DFT results

PBEsol+D3 run on PbFCl-type BaFI finished: calculated min. direct gap = 4.027 eV
LAK run on Nb6AlGa (space group Amm2) (remark: doubtful: it includes the strain energy of another functional's geometry) finished: enthalpy of formation = -0.3 eV atom⁻¹